Calculated properties

With DD-r²SCAN, we obtain for the B_C-v_C associate in carbon in Fd-3m (overall spin moment 1 μB when the defect charge is -2, 0 μB when it is -3) (remark: the pair isn't bound at some charges; an unsure charge correction) a mass-weighted displacement ΔQ between the charge states (-2/-3) of 0.63 amu^½ Å and a largest displacement of an atom between the charge states (-2/-3) of 0.13 Å.
With r²SCAN with semicore states, we obtain for a Ga atom (bonded to 4 O at 1.79 to 1.87 Å) in amorphous 1:4:1 indium-gallium-zinc oxide (pristine, quenched model 4) (remark: such values missed their lab check; a learned potential made the glass) a quadrupole coupling C_Q of ⁷¹Ga of -19.3 MHz.
Calculations on a metal with a share of the trapped electrons at an O vacancy (charge 0) in amorphous In-Zn oxide (In:Zn = 5:1) with LAK ΔSCF on r²SCAN geometries (remark: not checked against measurements; a learned potential made the glass; most sites may ionize in a larger cell; some sites aren't minima in HSE06; some sites include a lasting rearrangement of the glass) yield a core-level In 3d binding-energy shift (relative to its element's mean in the defect-free film, mean over 33 sites where that is In) of -0.26 eV, a core-level In 3d binding-energy shift (relative to its element's mean in the defect-free film, lowest of 33 sites where that is In) of -0.75 eV, a core-level In 3d binding-energy shift (relative to its element's mean in the defect-free film, highest of 33 sites where that is In) of 0.39 eV, a scatter (1σ) of the core-level In 3d binding-energy shift (over 33 sites where that is In) of 0.30 eV, a core-level In 3d binding-energy shift (relative to its element's mean in the defect-free film, mean over the 9 sites where it's bonded to 3 O) of -0.22 eV and a core-level In 3d binding-energy shift (relative to its element's mean in the defect-free film, mean over the 17 sites where it's bonded to 4 O) of -0.25 eV.
Calculations on gaseous RhBr2 (name: rhodium dibromide) with G0W0@ωB97X-D3(BJ)//ωB97X-D3(BJ) (remark: not checked against measurements) yield a binding energy of occupied level 13 (counted from the highest, with levels of like energy grouped) of 23.9 eV and a binding energy of occupied level 14 (counted from the highest, with levels of like energy grouped) of 24.3 eV.
With r²SCAN-D4/SMD//B3LYP-D4, we obtain for Ti-N bond scission of Ti(NH2)3-NHTi(NH2)3 by HCl in water, as a cluster model of nitrogen-rich Ti nitride (reactants plus 3 explicit H2O, preformed etchant complex conc. 1 M, direct non-adduct route) (remark: this method missed its lab check; the change with temperature is unreliable; the metal has fewer neighbors than in many solids, so may react far more easily than its film; the metal may hold too few waters; ωB97M-V's barriers on metals are below measured ones; forms with a further bridge, which can be much lower, were left out) a log10 of the Eyring rate per bond in s⁻¹ (80 °C, 1 mol/L of preassociated etchant) of 3.2.
Calculations on an interstitial O defect in the near-interface region of an amorphous HfO2/monolayer WS2 stack (d = 3.7 Å from interface 2 into a-HfO2, bonding: 2 Hf (q = 0), 4 Hf (q = -2)) with HISS (remark: one site in one model; a metastable level in HSE06; the defect moves or rebonds away from this site; its depth differs with its charge; the same calculation in HSE06 missed its lab check) yield a transition level above valence band of monolayer WS2 (0/-1) of 1.58 eV.
With RPBE ΔSCF on r²SCAN+rVV10 geometries, we obtain for an N atom (bonded to 2 C and Hf, and to Ru of the surface; one of 2 alike) of intact adsorbed HfCp(NMe2)3 on RuAl(110) (clean surface) (surface concentration Γ = 1.00 nm⁻²) (remark: not checked against measurements; partly dissociated, with a bond stretched by over 18%; at best metastable, as a reacted form is lower) a core-level N 1s binding-energy shift (relative to N bonded to 2 C and Hf in gaseous HfCp(NMe2)3, a mean over 3 such atoms, after adding the adsorbate-free surface's work function) of 0.33 eV.
With optB88-vdW//rev-vdW-DF2, we obtain for the reaction Ni(CH2CHCH2)Cp(g) + 21/2 O2(g) → Ni(s) + 8 CO2(g) + 5 H2O(g) (remark: this method missed its lab check, putting depositions too far uphill) an electronic reaction energy of -44.91 eV, a reaction free energy with each gas at 1 bar (200 °C) of -45.27 eV, a reaction free energy with each gas at 1 bar (300 °C) of -45.41 eV and a reaction free energy with each gas at 1 bar (400 °C) of -45.57 eV.